Q: What does PET-OMat-S (machine-learned potential) give for Ni substituting for Cr in V5W2Cr [I4/mmm] (1 in 4)?
A: The ΔE_sub is -0.31 eV.

Q: What does r²SCAN give for orthorhombic NbV2C(010) surface [Cmcm, orthorhombic] (4.4 Å film)?
A: The density of states within about 0.2 eV of the Fermi energy is 1.204 states/eV per atom.

Task: estimate the vdW-DF2 result for aluminum incorporated on the tantalum sublattice (Al_Ta) in cubic tantalum(IV) carbide (1 in 16).
Answer: density of states within about 0.4 eV of the Fermi energy 0.349 states/eV per atom

Q: What does GGA-PBEsol give for lithium incorporated on the indium sublattice (Li_In) in cubic Pd3In [Pm-3m, cubic] (1 in 8)?
A: The density of states within about 0.4 eV of the Fermi energy is 0.791 states/eV per atom.

Task: estimate the vdW-DF-C09 result for monoclinic Mg4In3Ga2(100) surface [C2/m, monoclinic] (9.2 Å film) (remark: doubtful).
Answer: density of states within about 0.2 eV of the Fermi energy 0.486 states/eV per atom

Task: estimate the HSE result for tetragonal Sc4AsS3(100) surface [I4/mmm, tetragonal] (5.2 Å film) (remark: doubtful).
Answer: density of states within about 0.2 eV of the Fermi energy 0.424 states/eV per atom

Q: What does r²SCAN give for tetragonal Ca4GeTe5 [I4, tetragonal]?
A: The harmonic mean of the directional hole effective masses is 0.728 mₑ and the optical transition energy (median) is 4.165 eV.

Q: What does HSE give for L12 Ni3Ge(311) surface [Pm-3m, cubic] (5.3 Å film) (remark: doubtful: it includes the strain energy of another functional's geometry)?
A: The surface formation energy is 2.11 J/m².